Calculated properties

With r2SCAN+U, we obtain for Ca2ScWO6 (C2/m) an effective electron mass along a* of 0.72 m_0, an electron effective mass along the b axis of 1.3 m_0 and an electron effective mass along c of 1.3 m_0. Calculations on Nd2GeB2O8 (Pbcn) with DFT-r2SCAN yield an electron effective mass along the b axis of 0.67 m_0, an electron effective mass along c of 0.68 m_0 and an electron mass parallel to the a-axis of 1.2 m_0. With r2SCAN+U, we obtain for KGe2V3O9 (P63/mmc) a conduction-band effective mass parallel to the ab plane of 15 m_0. With r2SCAN+rVV10, we obtain for C12H12CoS (C2) an electron mass parallel to the a-axis of 2.6 m_0 and an electron effective mass along the b axis of 13 m_0. Calculations on KTbSnCl6 (P-31c) with r2SCAN+rVV10 yield a conduction-band effective mass parallel to the ab plane of 3.2 m_0 and an electron effective mass along c of 3.6 m_0. Calculations on BaY2TiN4 (Cmcm) with DFT-r2SCAN yield an electron effective mass along c of 0.40 m_0, an electron effective mass along the b axis of 0.41 m_0 and an electron mass parallel to the a-axis of 0.50 m_0. Calculations on KNpTaO6 (Imma) with DFT-r2SCAN yield an electron effective mass along the b axis of 2.0 m_0, an electron effective mass along c of 5.0 m_0 and an electron mass parallel to the a-axis of 9.1 m_0. Calculations on Na2PbP2O7 (P-1) with DFT-r2SCAN yield an electron effective mass me* at 19° to [110] of 0.73 m_0, an electron effective mass me* at 5° to [101] of 1.5 m_0 and an electron effective mass me* at 23° to [1−1−1] of 2.8 m_0.